Computed values

Hg₅Al₂ (C2/c) was studied in r2SCAN meta-GGA, where its mean distance from the Hg site to its 12 nearest neighbours equals 3.318 Å.